First-principles data

## LuTaO4 (space group P-4m2)
PBE results
remark: without LO-TO splitting
maximum zone-center phonon frequency (no LO-TO splitting): 638 cm^-1